1. Mg₂Y (space group #141), (001) slab, thickness t = 6.9 Å: r2SCAN+D3(BJ)-ATM+SOC (remark: doubtful: it includes the strain energy of another functional's geometry) surface energy 0.95 J m-2
2. NaCuF₃ (space group #62), (100) slab, thickness t = 5.6 Å: HSE06 surface energy 0.27 J m-2
3. CrB-type SrGe, (001) slab, thickness t = 14.5 Å: r²SCAN surface energy 0.58 J m-2
4. Sc₃As₂Se (space group #71), (001) slab, thickness t = 11.5 Å: PET-OMat-S (machine-learned potential) surface energy 1.47 J m-2